Computed values

Compound, System, Method, Remark, "Energy of the transition state less that on the clean surface, both relative to the gas [eV]"
reaction Ru(tmm)(CO)3* → Ru(CO)3* + tmm* on Ru(0001) precovered with 7.5 H per nm², "1.59 nm² cell, tmm: trimethylenemethane", RPBE//rev-vdW-DF2, DFT didn't follow the whole path; the clean surface's value is doubtful, 0.27
CH₃CH₂OH* + F* → CH₃CH₂O* + HF* over Mo(110) at an F precoverage of 10.7 per nm², lateral cell area: 1.12 nm², RPBE//rev-vdW-DF2, the layer has a lower arrangement that the search missed, 0.40